Simulation summary

At the HSEsol level, the (11-20) surface of rhombohedral BaBiO3 in R-3 (12.4 Å film) shows an ionization potential (IP) of 5.51 eV. At the rev-vdW-DF2 level, a sheet of Zr3TiS8 shows an ionization potential (IP) of 6.49 eV. According to PBEsol+D3(BJ), the (0 0 1) face of antiferroelectric KCN (21.1 Å film) has an ionization potential (IP) of 6.37 eV. At the LDA level, the (100) surface of Ga2Al3As3Sb2 in Imm2 (4.1 Å film) shows an ionization potential (IP) of 5.05 eV. According to r²SCAN, the (0 0 1) face of Ba2GeO4 in #139 (19.4 Å film) has an ionization potential (IP) of 3.08 eV. According to PBEsol+D3(BJ), the (0 1 0) face of MgSrH4 in #36 (19.9 Å film) has an ionization potential (IP) of 4.71 eV. At the vdW-DF3-opt2 level, the (11-20) face of ordered CdS0.4Se0.6 in #160 (6.3 Å film) shows an ionization potential (IP) of 5.87 eV. According to vdW-DF3-opt2, the (11-20) surface of In3Ga2P4Sb in R3m (4.1 Å film) has an ionization potential (IP) of 5.52 eV. According to HSE06, the (11-20) surface of In3GaPSb3 in R3m (11.1 Å film) has an ionization potential (IP) of 5.00 eV. According to PBEsol, the (0 0 1) face of MgSi2O5 in #63 (4.8 Å film) has an ionization potential (IP) of 7.12 eV. According to vdW-DF3-opt1, the (100) surface of LiZnPO4 in I-4 (9.5 Å film) has an ionization potential (IP) of 7.80 eV. According to r²SCAN, the (1 0 0) face of trirutile Ta2NiO6 (7.1 Å film) has an ionization potential (IP) of 7.48 eV. At the r²SCAN level, a 2D form of ZnPbO2 in #99 (2 layers) (remark: doubtful) shows an ionization potential (IP) of 4.01 eV. According to HSE06, the (11-20) face of VCrRbCl6 in #149 (9.3 Å film) has an ionization potential (IP) of 6.04 eV. At the LDA level, the (100) surface of Cs2GeI4 in I4/mmm (8.7 Å film) shows an ionization potential (IP) of 4.77 eV. According to HISS, the (11-20) face of AlCdSbS in #160 (10.6 Å film) has an ionization potential (IP) of 5.77 eV. According to AM05, the (1 0 0) face of TiCsSeS2 in #2 (21.5 Å film) has an ionization potential (IP) of 4.74 eV. According to HSE06, the (1 0 1) face of tetragonal TaAgO3 (4.8 Å film) (remark: doubtful: the cells may differ in a second way, such as a distortion that only some of them made, so their differences needn't come from the stated change) has an ionization potential (IP) of 7.01 eV. According to LDA, the (11-20) face of SnBaO3 in #148 (11.4 Å film) has an ionization potential (IP) of 5.87 eV. As measured, SnBaO3 (Pm-3m) has an ionisation energy of 7.01 eV. According to HISS, the (0 1 0) face of ordered GaAs0.5Sb0.5 in #31 (16.7 Å film) has an ionization potential (IP) of 5.26 eV. At the optPBE-vdW level, the (10-10) surface of Sc2Zn2O5 in P-3m1 (5.5 Å film) shows an ionization potential (IP) of 6.53 eV. At the WC level, the (11-20) face of SnCsSb in #186 (4.5 Å film) shows an ionization potential (IP) of 2.63 eV. At the WC level, the (0 1 0) face of BiAgBaSe3 in #11 (8.5 Å film) shows an ionization potential (IP) of 4.76 eV. According to r²SCAN, the (11-20) face of ordered AlP0.75As0.25 in #156 (9.7 Å film) has an ionization potential (IP) of 5.88 eV.